{"formula": "monoclinic MgCu₂SiTe₃S", "sg": "Cm, No. 8", "xc": "DFT-HSE06", "computed smallest direct band-gap energy E_g,dir [eV]": 1.75, "computed band gap including spin-orbit coupling [eV]": 1.60}
{"formula": "monoclinic La₃Ca₂Ge₅", "sg": "P2₁/c, No. 14", "xc": "DFT-r2SCAN", "computed smallest direct band-gap energy E_g,dir [eV]": 0.17}
{"formula": "cubic AlF₃ (aluminum trifluoride)", "sg": "I4₁32, No. 214", "measured": "AlF3 (R-3c): band gap = 11.0 eV (approximate value)", "xc": "DFT-HSE06", "computed smallest direct band-gap energy E_g,dir [eV]": 10.41}
{"formula": "tetragonal PtSr₃N₂S₂", "sg": "P4/mmm, No. 123", "xc": "DFT-r2SCAN", "computed smallest direct band-gap energy E_g,dir [eV]": 0.97}
{"formula": "CrCl", "sg": "I4/mmm", "xc": "DFT-HSE06", "computed smallest direct band-gap energy E_g,dir [eV]": 1.86}
{"formula": "monoclinic SnHfSrS₅", "sg": "P2₁/m, No. 11", "xc": "DFT-r2SCAN", "computed smallest direct band-gap energy E_g,dir [eV]": 1.07}
{"formula": "rhombohedral Mn₂Ba₃As₂Te₂", "sg": "R3̄m, No. 166", "xc": "DFT-HSE06", "computed smallest direct band-gap energy E_g,dir [eV]": 1.92, "computed band gap including spin-orbit coupling [eV]": 1.20}
{"formula": "orthorhombic LuGdO₃", "sg": "Pnma, No. 62", "xc": "DFT-HSE06", "computed smallest direct band-gap energy E_g,dir [eV]": 6.08}